When the (10-14) face of rhombohedral Mg2ScSbO6 [R3] is calculated with r²SCAN (remark: may be polar), the surface energy per unit area is 1.80 J/m^2.
When the (0001) face of D019 Fe3Ge [P63/mmc] is calculated with r²SCAN, the surface energy per unit area is 1.64 J/m^2.
When the (110) surface of Ba8Zr3Sb4O24 [I4/mmm] is calculated with r²SCAN (remark: may be polar), the surface energy per unit area is 1.28 J/m^2.
When the (011) face of orthorhombic SrAuGa [Imm2] is calculated with r²SCAN, the surface energy per unit area is 0.63 J/m^2.
When the (103) face of tetragonal CaCo2Ge2 [I4/mmm] is calculated with r²SCAN, the surface energy per unit area is 1.14 J/m^2.
When the (10-2) face of monoclinic RbCuHfTe3 [P21/m] is calculated with r²SCAN, the surface energy per unit area is 0.27 J/m^2.
When the (02-21) surface of Ni2GaAl2 [P-3m1] (no spin) is calculated with r²SCAN, the surface energy per unit area is 1.81 J/m^2.
We ran r²SCAN on the (0001) face of hexagonal Sr3Ta6Si4O26 [P-62m] and found that its surface energy per unit area is 0.91 J/m^2.
When the (10-10) face of hexagonal barium aluminate [P63] is calculated with r2SCAN+rVV10, the surface energy per unit area is 1.77 J/m^2.
When the (113) surface of Fe4AlSi3 [P4/mmm] (no spin) is calculated with r²SCAN, the surface energy per unit area is 2.73 J/m^2.
We ran r²SCAN on the (100) face of orthorhombic indium tungstate and found that its surface energy per unit area is 0.44 J/m^2.
We ran r²SCAN on the (001) face of monoclinic Cd2Sn2Sb3P [C2] and found that its surface energy per unit area is 0.51 J/m^2.
When the (001) surface of MgGaF5 [P1] is calculated with r²SCAN, the surface energy per unit area is 0.58 J/m^2.
When the (21-31) face of rhombohedral LiCu6 [R-3] is calculated with r²SCAN, the surface energy per unit area is 1.38 J/m^2.
When the (11-2) face of monoclinic LiHfAu4 [C2/m] is calculated with r²SCAN, the surface energy per unit area is 1.06 J/m^2.
When the (010) surface of CuHgInTe3 [Cm] is calculated with r²SCAN, the surface energy per unit area is 0.27 J/m^2.
When the (2-1-13) face of rhombohedral Ca3SnN3 [R-3] is calculated with r²SCAN, the surface energy per unit area is 0.84 J/m^2.
When the (111) face of alpha-beryllium nitride is calculated with r2SCAN+rVV10, the surface energy per unit area is 1.59 J/m^2.
When the (010) face of orthorhombic NaSrTa2O6F [Imma] is calculated with r²SCAN, the surface energy per unit area is 1.34 J/m^2.
We ran r2SCAN+rVV10 on the (010) surface of Sn2As2Te5 [Cm] and found that its surface energy per unit area is 0.45 J/m^2.
We ran r²SCAN on the (310) face of bcc tantalum and found that its surface energy per unit area is 2.75 J/m^2. In experiments on Ta (bcc, Im-3m), the mean surface energy is 2.8 J/m².
We ran r²SCAN on the (012) face of orthorhombic TaRu2 [Pnma] and found that its surface energy per unit area is 2.93 J/m^2.
When the (100) face of cubic TiNb3N4 [Pm-3m] is calculated with r²SCAN, the surface energy per unit area is 1.24 J/m^2.
We ran r²SCAN on the (010) face of orthorhombic Ra2Ta2O7 [Cmcm] and found that its surface energy per unit area is 0.33 J/m^2.